We ran r2SCAN on the (10-10) surface of Hf6NiSe2 [P-62m] (6.3 Å film) and found that its E<sub>surf</sub> is 1.34 J/m². When Ge substituting for Sb (3-fold site) in stibnite Sb2S3 [Pnma] (1 in 16) is calculated with r²SCAN+D3(BJ), the unit-cell edge length a is 11.47 Å, the unit-cell edge length b is 3.821 Å, the cell parameter along the c axis is 11.20 Å, the average nearest-neighbor distance at the 3-coordinate dopant site is 2.298 Å and the volume change per atom is -0.235 %. When a molybdenum-on-niobium substitution in CN<sub>2</sub>NbTa<sub>2</sub> [P3m1, no. 156] (1 of 4 replaced) is calculated with HSE06, the average DOS within approximately ±0.4 eV of the Fermi level is 0.307 states/eV per atom. When Nb substituting for Hf in Hf2PSe2 [R-3m] (1 in 14) is calculated with rVV10, the average DOS within approximately ±0.4 eV of the Fermi level is 0.283 states/eV per atom. We ran HSE06 on Ni substituting for Rh in AcRhH6 [R-3m] (1 in 4) (remark: doubtful: it includes the strain energy of another functional's geometry) and found that its energy of substitution is 2.22 eV. When As substituting for Se (site 3 of 3) in Cd5ZnS3Se3 [R3] (1 in 12) is calculated with r2SCAN, the unit-cell edge length a is 7.222 Å, the cell parameter along the c axis is 20.67 Å, the average nearest-neighbor distance at the 4-coordinate dopant site is 2.575 Å and the volume change per atom is -0.069 %. When a bismuth-on-phosphorus substitution in MnP-type tungsten phosphide (1 of 16 replaced) is calculated with PBEsol, the average DOS within approximately ±0.4 eV of the Fermi level is 0.494 states/eV per atom. We ran HSE06+D3 on a sheet of ZrSHCl [R3m] (2 layers) and found that its calculated minimum direct band gap is 1.731 eV and its hole effective mass (harmonic mean over directions) is 0.564 m₀. When a cadmium-on-copper substitution in copper metasilicate [Pmma, no. 51] (1 of 8 replaced) is calculated with r²SCAN-L (remark: not the ground state), the net spin magnetization integrated over the cell is 7 Bohr magnetons and the highest spin moment of any atom is 0.673 Bohr magnetons. When a neutral Bi-on-Ag antisite in PtAgBi6 [R-3] (32-atom cell) is calculated with r2SCAN, the average DOS within approximately ±0.4 eV of the Fermi level is 0.499 states/eV per atom. When Ca2CoNiO2 [I-42m] is calculated with TM, the magnetic moment is 0.18 Bohr magnetons per atom. We ran PBEsol on Cr<sub>8</sub>Ru [I4/mmm, no. 139] and found that its elastic stiffness coefficient c<sub>33</sub> is 510.3 GPa, its elastic stiffness coefficient c<sub>44</sub> is 107.7 GPa, its Hill-averaged Poisson ratio is 0.311, its speed of sound (longitudinal, polycrystalline) is 7.374 km s⁻¹, its transverse wave speed c<sub>T</sub> in a polycrystalline solid is 3.863 km s⁻¹ and its Debye characteristic temperature from elastic data is 570.6 K.